DFT (r2SCAN) predicts that a neutral Y vacancy (next to 3 Si and 3 Te) in Y6Si2SbTe3 in P-1 (36-atom cell) has a density of states within about 0.4 eV of the Fermi level of 0.236 states/eV per atom. optB88-vdW predicts that YPd2Zn4 in P42/mnm (remark: doubtful: it includes the strain energy of another functional's geometry) has a formation energy of -0.5 eV per atom. hybrid DFT (HSE06) gives an In-on-Au substitution (InAu) in CuAuSn in I4/mmm (site fraction 1/10) a density of states within about 0.4 eV of the Fermi level of 0.267 states/eV per atom. hybrid DFT (HSE06) gives a (10-10)-oriented surface of Hf2Fe3Sn in P63/mmc (t_film = 13.1 Å) (remark: doubtful: it includes the strain energy of another functional's geometry) a surface energy of 2.2 J/m². DFT-PBEsol predicts that AuAg6Zn2 in C2/m has a bulk modulus of 120 GPa. DFT-PBEsol gives neutral antisite Ni on the Pd sublattice (NiPd) (next to 4 Ni, 4 Pd and 4 Sn) in Pd3Ni3Sn2 in Pmmm (32 atoms/cell) a density of states within about 0.4 eV of the Fermi level of 0.753 states/eV per atom. hybrid DFT (HSE06) gives a (100)-oriented surface of perovskite RbCuF3 in I4/mcm (t_film = 8.8 Å) (remark: doubtful: it includes the strain energy of another functional's geometry) a surface energy of 0.2 J/m². PET-OMat-S (machine-learned potential) gives Cd5SSeTe3 in Cm a formation energy of -0.5 eV per atom.